Calculated properties

We ran r²SCAN ΔSCF on HSE06 geometries on an O atom (bonded to 1 Ga at 1.85 Å and 2 Zn at 1.90 to 1.95 Å; 4.6 Å from the defect's centre; 1.7 Å into the amorphous InGaZnO4 from the interface) at an O vacancy with added N (charge -1; 2.5 Å into the amorphous InGaZnO4 from the interface) in a stack of amorphous Al2O3 on an amorphous InGaZnO4 substrate (remark: atoms' shifts narrowly missed their lab check; one small model of the interface; includes a wider rearrangement of the stack) and found that its core-level O 1s binding-energy shift (relative to the same atom without the defect) is -0.32 eV.